We ran HSE on BaCu2 in P6/mmm and found that its Debye temperature Θ_D from the average sound velocity is 202.8 K.